Calculated properties

Si, vacancy-Ge pair (V(Si)–Ge(Si)), charge +1, spin 1/2, about Cs symmetry, nucleus: Si with 4 Si at 2.35 to 2.36 Å, 3.84 Å from the atom with the most spin by DFT-HSE06 (remark: sensitive to the k-mesh) => net spin on the atom (in its Voronoi cell) 0.037 electrons, net s spin on the atom (in its PAW sphere) 0.003 electrons, net p spin on the atom (in its PAW sphere) 0.014 electrons, net d spin on the atom (in its PAW sphere) 0.001 electrons
4H-SiC in P6_3mc, vacancy-vacancy pair (V(Si)–V(C)), 4H polytype, charge +1, spin 3/2, on the hexagonal site of C and the hexagonal site of Si, about C3v symmetry, nucleus: Si with 4 C at 1.84 to 1.90 Å, 1.84 Å from the atom with the most spin, mean of 6 alike by DD-PBE0 on HSE06 geometries (remark: a state with opposed spins is lower; not HSE06's ground state) => net spin on the atom (in its Voronoi cell) 0.013 electrons